Relaxed structures from a DFT study of Si on C's site at the Si core of the basal 30° Shockley partial in SiC (P63mc)

They can include metastable forms and reference structures, such as a clean host or a free molecule. Learned potentials proposed many of the starting structures, and made any amorphous part.

The defect in the perfect supercell (C447Si449, charge +1, net moment 1 μB), relaxed in r2SCAN:
896
Lattice="18.6574 -20.1532 -1.5388 18.6574 20.1532 1.5388 0 0 12.3107" pbc="T T T"
Si 17.752 -17.61 0.007
C 17.766 -15.724 0
Si 15.986 -15.103 0.002
Si 21.328 -15.1 -0.001
C 15.99 -13.219 0.001
C 21.324 -13.217 -0.001
Si 14.211 -12.59 0.001
Si 19.546 -12.585 0.001
Si 24.88 -12.589 -0.001
C 14.214 -10.697 0.001
C 19.546 -10.695 0
C 24.877 -10.697 0
Si 10.661 -10.077 0
Si 15.991 -10.072 0.001
Si 21.323 -10.071 0
Si 26.654 -10.075 0
C 10.662 -8.189 -0.001
C 15.992 -8.185 0
C 21.323 -8.185 0
C 26.653 -8.188 0.001
Si 7.112 -7.565 -0.002
Si 12.439 -7.557 0
Si 17.769 -7.554 0
Si 23.1 -7.555 0
Si 28.429 -7.558 0.001
C 7.115 -5.669 -0.003
C 12.44 -5.663 -0.001
C 17.769 -5.661 0
C 23.099 -5.661 0.001
C 28.429 -5.664 0.002
Si 5.341 -5.053 -0.003
Si 10.665 -5.041 -0.002
Si 15.993 -5.038 0
Si 21.323 -5.037 0.001
Si 26.652 -5.039 0.002
Si 31.981 -5.044 0.003
C 5.343 -3.159 -0.005
C 10.666 -3.152 -0.002
C 15.994 -3.15 -0.001
C 21.323 -3.15 0.001
C 26.652 -3.151 0.002
C 31.982 -3.152 0.004
Si 3.57 -2.537 -0.003
Si 8.892 -2.522 -0.004
Si 14.218 -2.52 -0.001
Si 19.546 -2.519 0
Si 24.874 -2.52 0.001
Si 30.202 -2.521 0.003
C 3.63 -0.629 -0.048
C 8.894 -0.625 -0.006
C 14.218 -0.625 -0.002
C 19.546 -0.626 0
C 24.874 -0.626 0.001
C 30.201 -0.625 0.003
C 35.503 -0.63 -0.015
Si 15.995 -0.002 -0.001
Si 21.322 -0.002 0.001
Si 26.649 -0.001 0.002
Si 31.972 0.001 0.005
Si 20.436 -17.614 1.546
C 15.102 -15.733 1.542
C 20.434 -15.726 1.537
Si 18.654 -15.1 1.543
C 13.325 -13.224 1.54
C 18.656 -13.217 1.54
C 23.991 -13.217 1.54
Si 16.878 -12.586 1.54
Si 22.214 -12.587 1.539
C 11.549 -10.7 1.539
C 16.88 -10.695 1.539
C 22.212 -10.695 1.539
Si 13.325 -10.074 1.539
Si 18.657 -10.07 1.539
Si 23.989 -10.073 1.539
C 7.998 -8.192 1.538
C 13.327 -8.187 1.539
C 18.657 -8.185 1.539
C 23.988 -8.186 1.539
C 29.318 -8.19 1.54
Si 9.775 -7.56 1.538
Si 15.104 -7.555 1.539
Si 20.434 -7.554 1.539
Si 25.765 -7.556 1.54
C 9.776 -5.665 1.538
C 15.104 -5.661 1.539
C 20.434 -5.661 1.539
C 25.764 -5.662 1.54
C 31.094 -5.665 1.541
Si 8.002 -5.045 1.537
Si 13.329 -5.039 1.538
Si 18.658 -5.037 1.539
Si 23.987 -5.038 1.54
Si 29.316 -5.041 1.541
C 8.003 -3.154 1.536
C 13.329 -3.151 1.538
C 18.658 -3.15 1.539
C 23.987 -3.15 1.54
C 29.316 -3.152 1.542
Si 6.23 -2.526 1.534
Si 11.554 -2.52 1.537
Si 16.882 -2.519 1.538
Si 22.21 -2.519 1.54
Si 27.538 -2.52 1.541
Si 32.867 -2.522 1.543
C 6.235 -0.625 1.531
C 11.555 -0.625 1.536
C 16.882 -0.626 1.538
C 22.21 -0.626 1.539
C 27.538 -0.626 1.541
C 32.865 -0.625 1.543
Si 8.015 0.001 1.534
Si 13.332 -0.002 1.537
Si 18.658 -0.002 1.539
Si 23.986 -0.002 1.54
Si 29.311 -0.001 1.542
Si 2.934 0.116 1.497
C 8.004 1.89 1.535
C 13.329 1.886 1.537
C 18.658 1.886 1.539
C 23.987 1.886 1.54
C 29.316 1.888 1.541
C 34.646 1.892 1.543
C 2.708 1.96 1.531
Si 9.783 2.521 1.536
Si 15.107 2.517 1.538
Si 20.434 2.516 1.539
Si 25.762 2.518 1.541
Si 31.089 2.521 1.542
Si 4.485 2.57 1.533
C 4.46 4.445 1.536
C 9.777 4.415 1.537
C 15.104 4.411 1.538
C 20.434 4.41 1.539
C 25.764 4.412 1.54
C 31.094 4.415 1.541
Si 8.003 5.043 1.537
Si 13.329 5.035 1.538
Si 18.658 5.032 1.539
Si 23.987 5.034 1.54
Si 29.315 5.039 1.541
C 7.998 6.929 1.538
C 13.326 6.923 1.539
C 18.657 6.92 1.539
C 23.988 6.922 1.539
C 29.317 6.926 1.54
Si 16.88 7.549 1.539
Si 22.211 7.549 1.539
Si 11.551 7.556 1.538
Si 27.54 7.556 1.539
C 16.879 9.443 1.539
C 22.212 9.444 1.538
C 11.549 9.45 1.539
C 27.542 9.45 1.539
Si 13.326 10.071 1.539
Si 18.657 10.061 1.539
Si 23.99 10.065 1.537
C 18.656 11.95 1.537
C 13.325 11.961 1.54
C 23.992 11.953 1.535
Si 15.101 12.586 1.54
Si 20.436 12.571 1.536
C 15.102 14.485 1.541
C 20.436 14.465 1.535
Si 18.644 15.049 1.518
C 18.636 16.924 1.502
Si 16.878 17.612 1.536
C 18.63 -18.191 1.578
Si 0.891 -0.641 1.556
Si 34.633 0.006 1.552
Si 17.744 -17.582 3.108
C 17.757 -15.705 3.092
Si 15.981 -15.096 3.084
Si 21.325 -15.105 3.077
C 15.987 -13.214 3.08
C 21.323 -13.22 3.077
Si 14.21 -12.587 3.079
Si 19.547 -12.585 3.078
Si 24.88 -12.589 3.079
C 14.213 -10.696 3.078
C 19.546 -10.694 3.078
C 24.877 -10.697 3.078
Si 10.661 -10.077 3.078
Si 15.991 -10.072 3.078
Si 21.323 -10.071 3.078
Si 26.654 -10.075 3.078
C 10.662 -8.189 3.077
C 15.992 -8.185 3.078
C 21.323 -8.185 3.078
C 26.653 -8.188 3.078
Si 7.111 -7.565 3.078
Si 12.439 -7.557 3.077
Si 17.769 -7.554 3.078
Si 23.1 -7.555 3.078
Si 28.429 -7.558 3.079
C 7.114 -5.668 3.077
C 12.44 -5.663 3.077
C 17.769 -5.661 3.078
C 23.099 -5.661 3.078
C 28.429 -5.664 3.079
Si 5.339 -5.053 3.076
Si 10.665 -5.041 3.077
Si 15.993 -5.038 3.077
Si 21.323 -5.037 3.078
Si 26.652 -5.039 3.079
Si 31.981 -5.043 3.08
C 5.339 -3.158 3.074
C 10.665 -3.152 3.076
C 15.993 -3.15 3.077
C 21.323 -3.15 3.078
C 26.652 -3.151 3.079
C 31.982 -3.152 3.081
Si 3.563 -2.54 3.071
Si 8.891 -2.522 3.075
Si 14.218 -2.52 3.077
Si 19.546 -2.519 3.078
Si 24.874 -2.52 3.079
Si 30.202 -2.521 3.081
C 3.593 -0.63 3.088
C 8.893 -0.626 3.075
C 14.218 -0.625 3.076
C 19.546 -0.626 3.078
C 24.874 -0.626 3.079
C 30.199 -0.625 3.08
C 35.462 -0.628 3.127
Si 5.378 0.006 3.081
Si 10.671 -0.001 3.075
Si 15.995 -0.002 3.077
Si 21.322 -0.002 3.078
Si 26.649 -0.002 3.079
Si 31.97 0 3.084
C 5.342 1.895 3.073
C 10.666 1.887 3.076
C 15.994 1.886 3.077
C 21.323 1.886 3.078
C 26.651 1.887 3.079
C 31.979 1.889 3.082
Si 7.123 2.527 3.077
Si 12.444 2.518 3.076
Si 17.77 2.516 3.078
Si 23.098 2.516 3.079
Si 28.425 2.519 3.08
Si 33.751 2.527 3.086
C 7.114 4.419 3.077
C 12.44 4.412 3.077
C 17.769 4.41 3.078
C 23.1 4.41 3.078
C 28.429 4.413 3.079
Si 10.665 5.038 3.077
Si 15.993 5.033 3.078
Si 21.323 5.032 3.078
Si 26.651 5.036 3.079
Si 31.979 5.043 3.08
Si 5.341 5.054 3.08
C 10.662 6.926 3.077
C 15.992 6.921 3.078
C 21.323 6.92 3.078
C 26.653 6.924 3.078
Si 19.546 7.548 3.078
Si 8.887 7.56 3.077
Si 14.215 7.552 3.078
Si 24.876 7.552 3.078
Si 30.204 7.559 3.079
C 14.213 9.446 3.078
C 19.546 9.442 3.078
C 24.877 9.447 3.078
C 8.884 9.453 3.078
Si 10.661 10.075 3.078
Si 15.99 10.065 3.078
Si 21.324 10.062 3.078
Si 26.654 10.072 3.078
C 15.988 11.953 3.079
C 21.326 11.95 3.077
Si 12.437 12.592 3.079
Si 17.765 12.572 3.079
Si 23.111 12.571 3.077
C 17.765 14.465 3.079
C 23.122 14.458 3.075
Si 15.991 15.102 3.08
Si 21.351 15.05 3.075
C 21.369 16.923 3.072
C 15.993 17.002 3.082
Si 19.546 17.345 3.084
Si 37.166 0.107 3.292
C 18.649 -18.256 4.623
Si 20.431 -17.626 4.616
C 15.096 -15.731 4.621
C 20.431 -15.733 4.614
Si 18.656 -15.094 4.622
C 13.324 -13.222 4.618
C 18.658 -13.213 4.62
C 23.989 -13.224 4.615
Si 16.878 -12.585 4.618
Si 22.213 -12.589 4.616
C 11.549 -10.7 4.617
C 16.88 -10.694 4.617
C 22.212 -10.697 4.616
Si 13.325 -10.073 4.617
Si 18.657 -10.07 4.617
Si 23.989 -10.073 4.617
C 7.998 -8.191 4.617
C 13.327 -8.186 4.617
C 18.657 -8.184 4.617
C 23.988 -8.186 4.617
C 29.318 -8.19 4.617
Si 9.775 -7.559 4.616
Si 15.104 -7.555 4.617
Si 20.434 -7.553 4.617
Si 25.765 -7.556 4.617
C 9.776 -5.664 4.616
C 15.105 -5.661 4.616
C 20.434 -5.661 4.617
C 25.764 -5.662 4.618
C 31.093 -5.665 4.619
Si 8.001 -5.043 4.616
Si 13.329 -5.039 4.616
Si 18.658 -5.037 4.617
Si 23.987 -5.038 4.617
Si 29.316 -5.041 4.619
C 8.001 -3.153 4.614
C 13.329 -3.151 4.615
C 23.987 -3.15 4.617
C 29.316 -3.151 4.619
C 18.658 -3.15 4.616
Si 6.227 -2.526 4.614
Si 11.554 -2.52 4.615
Si 16.882 -2.519 4.616
Si 22.21 -2.519 4.617
Si 27.538 -2.52 4.619
Si 32.86 -2.524 4.625
C 6.236 -0.627 4.619
C 11.555 -0.626 4.614
C 16.882 -0.626 4.616
C 22.21 -0.626 4.617
C 27.537 -0.626 4.619
C 32.837 -0.627 4.636
Si 2.662 0.005 4.614
Si 8.014 0.001 4.615
Si 13.332 -0.002 4.615
Si 18.659 -0.002 4.616
Si 23.986 -0.002 4.617
Si 29.309 -0.001 4.62
C 2.664 1.891 4.612
C 8.003 1.889 4.615
C 13.329 1.886 4.615
C 18.658 1.886 4.616
C 23.987 1.886 4.617
C 29.314 1.888 4.619
C 34.636 1.897 4.63
Si 4.448 2.526 4.614
Si 9.781 2.521 4.615
Si 15.107 2.517 4.616
Si 20.434 2.516 4.617
Si 25.762 2.518 4.618
Si 31.087 2.522 4.62
C 4.443 4.418 4.613
C 9.776 4.414 4.616
C 15.105 4.411 4.616
C 20.434 4.41 4.617
C 25.764 4.412 4.618
C 31.093 4.416 4.619
Si 8.002 5.042 4.617
Si 13.329 5.035 4.616
Si 18.658 5.032 4.617
Si 23.987 5.034 4.617
Si 29.315 5.039 4.618
C 7.998 6.929 4.616
C 13.327 6.923 4.616
C 18.657 6.92 4.617
C 23.988 6.922 4.617
C 29.317 6.927 4.618
Si 16.88 7.549 4.617
Si 22.211 7.55 4.617
Si 11.551 7.556 4.616
Si 27.54 7.556 4.617
C 16.879 9.443 4.617
C 22.212 9.444 4.617
C 11.549 9.45 4.617
C 27.542 9.45 4.617
Si 13.326 10.071 4.617
Si 18.657 10.061 4.618
Si 23.99 10.066 4.618
C 18.655 11.95 4.62
C 13.325 11.961 4.618
C 23.992 11.953 4.619
Si 15.101 12.586 4.618
Si 20.436 12.572 4.619
C 15.102 14.484 4.619
C 20.435 14.466 4.617
Si 18.641 15.051 4.641
Si 16.871 17.617 4.632
C 0.88 -0.629 4.676
Si 34.593 0.004 4.652
C 18.631 16.921 4.656
C 3.556 -0.625 6.146
C 21.319 17.002 6.149
Si 17.759 -17.618 6.155
C 17.765 -15.728 6.156
Si 15.986 -15.104 6.157
Si 21.324 -15.107 6.152
C 15.99 -13.219 6.157
C 21.324 -13.221 6.154
Si 14.211 -12.59 6.156
Si 19.548 -12.582 6.155
Si 24.879 -12.592 6.154
C 14.214 -10.697 6.156
C 19.547 -10.692 6.156
C 24.877 -10.699 6.155
Si 10.661 -10.077 6.156
Si 15.991 -10.071 6.156
Si 21.324 -10.07 6.155
Si 26.654 -10.076 6.155
C 10.662 -8.189 6.155
C 15.992 -8.185 6.155
C 21.323 -8.184 6.155
C 26.653 -8.188 6.156
Si 7.109 -7.561 6.155
Si 12.439 -7.556 6.155
Si 17.769 -7.553 6.155
Si 23.1 -7.554 6.156
Si 28.429 -7.559 6.156
C 7.109 -5.665 6.154
C 12.44 -5.662 6.155
C 17.77 -5.661 6.155
C 23.1 -5.661 6.156
C 28.428 -5.664 6.157
Si 5.332 -5.044 6.153
Si 10.664 -5.04 6.154
Si 15.993 -5.038 6.155
Si 21.323 -5.037 6.156
Si 26.651 -5.039 6.157
Si 31.977 -5.045 6.16
C 5.331 -3.152 6.151
C 10.665 -3.151 6.154
C 15.994 -3.15 6.155
C 26.651 -3.151 6.157
C 31.976 -3.155 6.162
C 21.323 -3.15 6.156
Si 3.555 -2.523 6.151
Si 8.89 -2.522 6.153
Si 14.218 -2.52 6.154
Si 19.546 -2.519 6.155
Si 24.874 -2.52 6.157
Si 30.198 -2.521 6.16
C 8.893 -0.626 6.153
C 14.219 -0.626 6.153
C 19.546 -0.626 6.155
C 24.873 -0.626 6.157
C 30.191 -0.626 6.163
C 35.524 -0.625 6.168
Si 5.337 0.001 6.151
Si 10.671 -0.001 6.153
Si 15.995 -0.002 6.154
Si 21.322 -0.002 6.156
Si 26.648 -0.001 6.157
Si 31.958 0.001 6.168
Si 37.299 0.005 6.189
C 5.333 1.889 6.15
C 10.666 1.887 6.154
C 15.994 1.886 6.155
C 21.323 1.886 6.156
C 26.65 1.887 6.157
C 31.973 1.89 6.162
Si 7.113 2.521 6.153
Si 12.444 2.518 6.154
Si 17.771 2.516 6.155
Si 23.099 2.516 6.156
Si 28.424 2.519 6.158
Si 33.744 2.53 6.163
C 7.109 4.415 6.153
C 12.44 4.412 6.155
C 17.77 4.41 6.155
C 23.1 4.41 6.156
C 28.428 4.413 6.157
Si 5.334 5.043 6.153
Si 10.665 5.038 6.155
Si 15.993 5.033 6.155
Si 21.323 5.032 6.156
Si 26.651 5.036 6.157
Si 31.976 5.044 6.159
C 10.662 6.926 6.155
C 15.992 6.921 6.156
C 21.323 6.92 6.156
C 26.653 6.924 6.156
Si 19.546 7.549 6.156
Si 8.887 7.559 6.155
Si 14.215 7.552 6.155
Si 24.876 7.553 6.157
Si 30.203 7.56 6.157
C 14.213 9.446 6.156
C 19.547 9.443 6.156
C 24.878 9.447 6.157
C 8.885 9.453 6.155
Si 10.661 10.075 6.156
Si 15.989 10.064 6.156
Si 21.324 10.064 6.157
Si 26.654 10.073 6.156
C 15.986 11.951 6.158
C 21.325 11.953 6.157
Si 12.436 12.592 6.157
Si 17.762 12.569 6.164
Si 23.101 12.586 6.155
C 17.755 14.455 6.174
C 23.1 14.485 6.153
Si 15.985 15.099 6.163
Si 21.322 15.102 6.153
C 15.982 16.992 6.166
Si 19.536 17.615 6.162
Si 18.647 -20.145 7.655
C 18.653 -18.256 7.691
Si 20.435 -17.624 7.686
C 15.097 -15.732 7.695
C 20.433 -15.732 7.692
Si 18.657 -15.095 7.688
C 13.324 -13.223 7.695
C 18.658 -13.214 7.692
C 23.99 -13.223 7.692
Si 16.879 -12.585 7.694
Si 22.214 -12.588 7.692
C 11.549 -10.7 7.694
C 16.88 -10.694 7.695
C 22.212 -10.696 7.694
Si 13.325 -10.074 7.694
Si 18.657 -10.07 7.694
Si 23.989 -10.073 7.693
C 7.997 -8.19 7.693
C 13.327 -8.187 7.694
C 18.657 -8.184 7.694
C 23.988 -8.186 7.694
C 29.317 -8.19 7.695
Si 9.774 -7.559 7.694
Si 15.104 -7.555 7.694
Si 20.435 -7.553 7.694
Si 25.765 -7.556 7.695
C 9.774 -5.664 7.693
C 15.105 -5.661 7.694
C 20.435 -5.661 7.694
C 25.764 -5.662 7.696
C 31.091 -5.667 7.697
Si 7.999 -5.042 7.692
Si 13.329 -5.039 7.693
Si 18.658 -5.037 7.694
Si 23.987 -5.038 7.695
Si 29.314 -5.042 7.697
C 7.999 -3.152 7.691
C 13.33 -3.151 7.693
C 23.987 -3.15 7.695
C 29.313 -3.152 7.698
C 18.658 -3.15 7.694
Si 6.224 -2.522 7.69
Si 11.555 -2.52 7.692
Si 16.882 -2.519 7.694
Si 22.21 -2.519 7.695
Si 27.536 -2.52 7.697
Si 32.863 -2.523 7.699
C 0.891 -0.629 7.695
C 6.225 -0.626 7.686
C 11.557 -0.626 7.69
C 16.882 -0.626 7.693
C 22.21 -0.626 7.695
C 27.533 -0.626 7.698
C 32.86 -0.625 7.7
Si 2.67 0.001 7.686
Si 8.005 -0.001 7.689
Si 13.333 -0.002 7.692
Si 18.659 -0.002 7.694
Si 23.985 -0.002 7.696
Si 29.304 0 7.699
Si 34.631 0.003 7.697
C 2.665 1.89 7.69
C 8 1.888 7.69
C 13.33 1.886 7.692
C 18.658 1.885 7.694
C 23.987 1.886 7.695
C 29.311 1.888 7.698
C 34.642 1.894 7.699
Si 4.446 2.523 7.689
Si 9.779 2.52 7.692
Si 15.107 2.517 7.693
Si 20.434 2.516 7.695
Si 25.762 2.518 7.696
Si 31.083 2.524 7.698
C 4.443 4.416 7.691
C 9.775 4.413 7.692
C 15.105 4.411 7.694
C 20.434 4.41 7.695
C 25.764 4.412 7.696
C 31.09 4.417 7.697
Si 8 5.04 7.692
Si 13.329 5.035 7.694
Si 18.658 5.032 7.694
Si 23.987 5.034 7.695
Si 29.313 5.04 7.696
C 7.997 6.927 7.693
C 13.327 6.923 7.694
C 18.657 6.92 7.694
C 23.988 6.922 7.695
C 29.317 6.927 7.696
Si 16.881 7.55 7.695
Si 11.551 7.556 7.694
Si 22.211 7.551 7.695
Si 27.54 7.557 7.695
C 11.549 9.45 7.694
C 16.88 9.444 7.695
C 22.212 9.445 7.695
C 27.542 9.451 7.695
Si 13.325 10.071 7.695
Si 18.658 10.062 7.696
Si 23.989 10.07 7.694
C 13.324 11.96 7.696
C 18.659 11.95 7.698
C 23.989 11.961 7.694
Si 15.099 12.586 7.697
Si 20.434 12.585 7.694
C 15.096 14.482 7.699
C 20.432 14.484 7.693
Si 18.652 15.098 7.698
C 18.649 16.992 7.699
Si 16.872 17.626 7.701
Si 17.747 -17.58 9.202
C 17.76 -15.707 9.222
Si 15.98 -15.097 9.232
Si 21.326 -15.102 9.228
C 15.988 -13.215 9.234
C 21.324 -13.218 9.231
Si 14.21 -12.588 9.234
Si 19.547 -12.585 9.233
Si 24.88 -12.589 9.229
C 14.214 -10.696 9.233
C 19.546 -10.694 9.233
C 24.877 -10.697 9.232
Si 10.661 -10.077 9.233
Si 15.991 -10.071 9.233
Si 21.324 -10.071 9.232
Si 26.654 -10.075 9.232
C 10.662 -8.189 9.232
C 15.992 -8.185 9.233
C 21.323 -8.185 9.233
C 26.653 -8.188 9.234
Si 7.109 -7.562 9.232
Si 12.439 -7.557 9.233
Si 17.769 -7.554 9.233
Si 23.1 -7.555 9.233
Si 28.429 -7.559 9.234
C 7.109 -5.665 9.231
C 12.44 -5.663 9.232
C 17.77 -5.661 9.233
C 23.1 -5.661 9.234
C 28.428 -5.664 9.236
Si 5.333 -5.044 9.231
Si 10.665 -5.041 9.231
Si 15.993 -5.038 9.233
Si 21.323 -5.037 9.233
Si 26.651 -5.039 9.235
Si 31.978 -5.045 9.235
C 5.333 -3.152 9.23
C 10.666 -3.152 9.23
C 15.994 -3.15 9.232
C 21.323 -3.15 9.234
C 26.651 -3.151 9.236
C 31.978 -3.154 9.236
Si 3.558 -2.523 9.228
Si 8.892 -2.521 9.228
Si 14.218 -2.52 9.232
Si 19.546 -2.519 9.233
Si 24.874 -2.52 9.235
Si 30.199 -2.522 9.236
C 3.562 -0.625 9.221
C 8.898 -0.626 9.223
C 14.218 -0.626 9.231
C 19.546 -0.626 9.233
C 24.873 -0.626 9.235
C 30.197 -0.626 9.236
C 35.531 -0.625 9.233
Si 5.344 0 9.222
Si 10.673 -0.001 9.227
Si 15.995 -0.002 9.232
Si 21.322 -0.002 9.234
Si 26.647 -0.001 9.236
Si 31.965 0.002 9.231
C 5.335 1.889 9.227
C 10.667 1.887 9.229
C 15.994 1.886 9.232
C 21.323 1.886 9.234
C 26.65 1.887 9.236
C 31.975 1.89 9.236
Si 7.115 2.522 9.228
Si 12.444 2.518 9.231
Si 17.77 2.516 9.233
Si 23.098 2.516 9.234
Si 28.424 2.52 9.236
Si 33.745 2.53 9.231
C 7.11 4.415 9.231
C 12.44 4.412 9.232
C 17.769 4.41 9.233
C 23.099 4.41 9.234
C 28.427 4.414 9.236
Si 5.335 5.043 9.229
Si 10.665 5.038 9.231
Si 15.993 5.033 9.233
Si 21.323 5.032 9.233
Si 26.65 5.037 9.235
Si 31.976 5.044 9.235
C 10.662 6.926 9.232
C 15.992 6.921 9.233
C 21.323 6.92 9.233
C 26.652 6.925 9.234
Si 19.547 7.548 9.233
Si 8.887 7.559 9.231
Si 14.216 7.553 9.233
Si 24.876 7.554 9.233
Si 30.204 7.56 9.234
C 14.214 9.447 9.233
C 19.548 9.442 9.233
C 24.877 9.449 9.233
C 8.884 9.453 9.232
Si 10.661 10.075 9.233
Si 15.991 10.067 9.234
Si 21.324 10.067 9.233
Si 26.653 10.073 9.233
C 15.99 11.956 9.234
C 21.323 11.958 9.232
Si 12.435 12.591 9.235
Si 17.767 12.582 9.234
Si 23.101 12.59 9.232
C 17.764 14.479 9.234
C 23.099 14.487 9.231
Si 15.986 15.104 9.236
Si 21.323 15.107 9.231
C 15.985 16.997 9.238
C 21.322 17.001 9.23
Si 19.543 17.623 9.233
C 18.641 -18.194 10.742
C 0.894 -0.63 10.717
C 6.252 -0.627 10.748
Si 34.611 0.009 10.746
Si 20.446 -17.605 10.756
C 15.102 -15.733 10.773
C 20.435 -15.722 10.768
Si 18.655 -15.098 10.77
C 13.325 -13.224 10.773
C 18.657 -13.216 10.772
C 23.992 -13.216 10.768
Si 16.878 -12.586 10.773
Si 22.214 -12.586 10.77
C 11.549 -10.7 10.772
C 16.88 -10.695 10.772
C 22.212 -10.695 10.771
Si 13.325 -10.074 10.772
Si 18.657 -10.07 10.772
Si 23.989 -10.073 10.771
C 7.998 -8.192 10.77
C 13.327 -8.187 10.772
C 18.657 -8.184 10.772
C 23.988 -8.186 10.772
C 29.318 -8.19 10.773
Si 9.775 -7.56 10.771
Si 15.104 -7.555 10.772
Si 20.434 -7.554 10.772
Si 25.765 -7.556 10.773
C 9.777 -5.665 10.77
C 15.105 -5.662 10.771
C 20.434 -5.661 10.772
C 25.764 -5.662 10.774
C 31.093 -5.666 10.775
Si 8.002 -5.044 10.769
Si 13.329 -5.039 10.771
Si 18.658 -5.037 10.772
Si 23.987 -5.038 10.773
Si 29.315 -5.041 10.774
C 8.004 -3.154 10.768
C 13.329 -3.151 10.771
C 18.658 -3.15 10.772
C 23.987 -3.15 10.773
C 29.316 -3.152 10.775
Si 6.232 -2.525 10.764
Si 11.555 -2.52 10.769
Si 16.882 -2.519 10.771
Si 22.21 -2.519 10.773
Si 27.538 -2.52 10.774
Si 32.864 -2.526 10.774
C 11.555 -0.625 10.768
C 16.882 -0.626 10.771
C 22.21 -0.626 10.773
C 27.537 -0.626 10.774
C 32.854 -0.627 10.771
Si 2.683 0.006 10.752
Si 8.021 0 10.759
Si 13.332 -0.002 10.77
Si 18.658 -0.002 10.772
Si 23.985 -0.002 10.773
Si 29.31 -0.001 10.775
C 2.669 1.892 10.766
C 8.006 1.889 10.765
C 13.33 1.886 10.77
C 18.658 1.885 10.772
C 23.986 1.886 10.773
C 29.314 1.888 10.775
C 34.642 1.896 10.77
Si 4.454 2.528 10.765
Si 9.783 2.521 10.768
Si 15.107 2.517 10.771
Si 20.434 2.516 10.772
Si 25.762 2.518 10.774
Si 31.087 2.522 10.775
C 4.445 4.42 10.77
C 9.777 4.415 10.77
C 15.105 4.411 10.771
C 20.434 4.41 10.772
C 25.764 4.412 10.774
C 31.093 4.416 10.774
Si 8.003 5.042 10.768
Si 13.329 5.035 10.771
Si 18.658 5.032 10.772
Si 23.987 5.034 10.773
Si 29.314 5.039 10.774
C 7.998 6.929 10.77
C 13.327 6.923 10.771
C 18.657 6.92 10.772
C 23.988 6.922 10.772
C 29.317 6.927 10.773
Si 16.881 7.55 10.772
Si 11.551 7.556 10.771
Si 22.211 7.55 10.772
Si 27.54 7.556 10.772
C 16.88 9.444 10.772
C 22.213 9.445 10.771
C 11.549 9.45 10.772
C 27.542 9.45 10.771
Si 13.325 10.071 10.772
Si 18.659 10.062 10.771
Si 23.989 10.07 10.771
C 13.324 11.96 10.773
C 18.659 11.95 10.769
C 23.989 11.96 10.77
Si 15.1 12.586 10.772
Si 20.434 12.584 10.771
C 15.097 14.483 10.772
C 20.433 14.484 10.771
Si 18.653 15.097 10.769
C 18.652 16.992 10.77
Si 16.874 17.625 10.772
Si 37.194 0.124 12.07
Si 5.393 0.005 12.278
Si 10.671 -0.001 12.307
C 5.347 1.896 12.303
C 10.666 1.888 12.308
C 15.994 1.886 12.31
C 21.322 1.886 12.311
C 26.651 1.887 12.313
C 31.98 1.889 12.313
Si 7.126 2.528 12.303
Si 12.444 2.518 12.309
Si 17.77 2.516 12.311
Si 23.098 2.516 12.312
Si 28.425 2.519 12.314
Si 33.751 2.527 12.313
C 7.115 4.42 12.307
C 12.44 4.412 12.31
C 17.769 4.41 12.311
C 23.099 4.41 12.312
C 28.429 4.413 12.313
Si 10.666 5.038 12.309
Si 15.993 5.033 12.31
Si 21.322 5.032 12.311
Si 26.651 5.036 12.312
Si 31.979 5.043 12.313
Si 5.342 5.055 12.303
C 10.662 6.926 12.31
C 15.992 6.921 12.31
C 21.323 6.92 12.31
C 26.653 6.924 12.311
Si 19.546 7.549 12.31
Si 8.887 7.56 12.309
Si 14.215 7.552 12.31
Si 24.876 7.552 12.31
Si 30.204 7.559 12.312
C 14.213 9.446 12.311
C 19.547 9.443 12.31
C 24.878 9.446 12.309
C 8.884 9.453 12.31
Si 10.661 10.075 12.311
Si 15.989 10.064 12.311
Si 21.324 10.064 12.309
Si 26.654 10.072 12.31
C 15.986 11.952 12.311
C 21.325 11.953 12.307
Si 12.436 12.592 12.312
Si 17.763 12.569 12.304
Si 23.101 12.586 12.309
C 17.757 14.457 12.295
C 23.101 14.485 12.309
Si 15.986 15.099 12.309
Si 21.324 15.102 12.31
C 15.986 16.995 12.31
C 21.323 17.003 12.31
Si 19.541 17.613 12.306
